Simulation summary

| formula | space group | system | theory | remark | result |
|---|---|---|---|---|---|
| carbonyl sulphide | R3m, #160 | pressurized to 2 GPa | r2SCAN+D3(BJ)-ATM | - | computed minimum direct band gap 4.895 eV |
| C₅H₃ClN₂O₂ | P1, #1 | pressurized to 2 GPa | HSE06+D3(BJ) | - | computed minimum direct band gap 3.698 eV |
| In₂Al₁₀AsP₇Sb₄ | Cm, #8 | in the Ga₂Al₁₀AsP₇Sb₄ lattice | HSE06 | - | computed minimum direct band gap 0.759 eV |
| monoclinic disilver carbonate | - | +1% uniaxial deformation along [001] | HSE06 | - | computed minimum direct band gap 2.835 eV |
| Mg₈SSe₇ | P3m1, #156 | under biaxial strain of -4.5% in the (0001) plane, other dimensions fixed | GLLB-SC | - | computed minimum direct band gap 5.279 eV |
| CsLaSeTe | R3m | - | r2SCAN | - | computed minimum direct band gap 2.487 eV |
| Sr₂Sb₃AsP₂ | P1, #1 | - | HSE06 | - | computed minimum direct band gap 0.856 eV |
| C₈H₄As₂ | P2₁/c, #14 | pressurized to 3 GPa | r2SCAN+D3(BJ) | doubtful: the gap is so narrow that the bands may be crossed or inverted | computed minimum direct band gap 0.205 eV |
| germanium | C2/m, #12 | - | r2SCAN | - | computed minimum direct band gap 0.455 eV |
| C4H5N3O5 | P-1 | at 3 GPa | rVV10 | - | computed minimum direct band gap 2.357 eV |
| Cs₂InSb | P2₁/m, #11 | +0.5% uniaxial deformation along [010] | HSE06 | - | computed minimum direct band gap 0.799 eV; m_h* (harmonic average over directions) 1.269 mₑ; energy difference ΔE with respect to the unstrained lattice 0.104 meV/atom; uniaxial stress σ (positive in tension) 0.133 GPa |
| Ge₆Si₅C₃ | Cm, #8 | +2% uniaxial deformation along [001] | HSE06 | doubtful | computed minimum direct band gap 0.236 eV |
| C₈H₈ClNO₆ | P1̄, #2 | pressurized to 2 GPa | HSEsol | - | computed minimum direct band gap 3.908 eV |
| Sr₂GeO₂S₂ | C2/m, #12 | - | mBJ | - | computed minimum direct band gap 3.453 eV |
| C₈H₂Cl₄O₄ | C2/m, #12 | pressurized to 6 GPa | DD-r2SCANH | - | computed minimum direct band gap 5.351 eV |
| La3CuTiS7 | P63 | - | sX-LDA | - | computed minimum direct band gap 2.472 eV |